At the DFT-r2SCAN level, neutral La_Zn (site 2 of 3) in La2MgPt3Zn4 (P-4m2, No. 115) (supercell size: 30 atoms) shows a density of states within about 0.4 eV of the Fermi level of 0.528 states/eV per atom.
According to DFT-r2SCAN, Br_I in a sheet of I2S2Zr (1/12 substitution) has a substitution energy of -0.57 eV.
According to r2SCAN+rVV10, Fe_Si in B20 CoSi (1/16 substitution) (remark: doubtful: the moment doesn't fit the electron count, so bands are partly filled on this k-mesh) has a net spin moment of the cell of 5.556 μB and a largest spin moment on one atom of 3.153 μB.
At the MACE-MPA-0 (machine-learned potential) level, Co2Ni2Ti3Zn (Cm, No. 8) shows an energy of mixing from Ti3Co4Zn and Ti3Ni4Zn in the R-3m structure of 1.389 meV/atom.
According to optB88-vdW, neutral N_i in Ge3Ir4La2Zn (P-4m2, No. 115) (supercell size: 30 atoms) has a density of states within about 0.4 eV of the Fermi level of 0.495 states/eV per atom.
According to BEEF-vdW, the (100) surface of LaNiSiN (P4/nmm) (3.8 Å film) has a density of states within about 0.2 eV of the Fermi level of 0.348 states/eV per atom.
According to DFT (LDA), a (001) film of MnBiSe2Br (about 13 Å thick, with In for the outermost Bi) has a work function of 4.94 eV.
At the DFT-PBEsol level, PtSi2V2 (P4/mbm, No. 127) shows a lattice constant a of 6.182 Å and a lattice constant c of 3.461 Å.
According to DFT-PBEsol, Ba3O8Sn2Sr (Cm, No. 8) (remark: doubtful) has a hole mass (harmonic mean over directions) of 2.100 m_e.
At the DFT-r2SCAN level, neutral V_Al (site 2 of 2) in Al3Sc12Zr (P4/mmm, No. 123) (supercell size: 32 atoms) shows a mean outward shift of the defect site's first shell of neighbours of 0.059 Å and a largest shift of a host atom of 0.093 Å.
At the DFT-PBEsol level, I_Se in rocksalt SeSn (Fm-3m, No. 225) (1/16 substitution) shows a computed gap between filled and empty levels of 0.000 eV.
At the GFN1-xTB (tight binding) level, C3Ge7Si4 (R3m, No. 160) shows a density of states within about 0.4 eV of the Fermi level of 0.139 states/eV per atom.